Computed values

## cubic ScAl [Pm$\bar{3}$m], vacancy-mediated migration of Pt, on Sc's site, paired with a vacancy of Sc, rich limits set by the pure elements or spontaneous vacancies, ignoring other compounds
RPBE on r²SCAN geometries results
remark: the same calculation in r2SCAN missed its lab check; the whole cell distorts, so it may depend on the cell's size; may not be converged with the cell's size; an upper bound; diffusion in real samples may be far faster
activation energy of diffusion with equilibrium vacancies (Sc-rich): 1.88 eV
activation energy of diffusion with equilibrium vacancies (Al-rich): 1.01 eV

## tetragonal Nb$_{4}$N$_{3}$ [I4/mmm], vacancy-mediated migration of Pd, on Nb's site, paired with a vacancy of Nb, rich limits set by the pure elements or spontaneous vacancies, ignoring other compounds
optB86b-vdW on r²SCAN geometries results
remark: the same calculation in r2SCAN missed its lab check; diffusion in real samples may be far faster
activation energy of diffusion with equilibrium vacancies (Nb-rich): 5.11 eV
activation energy of diffusion with equilibrium vacancies (N-rich): 3.10 eV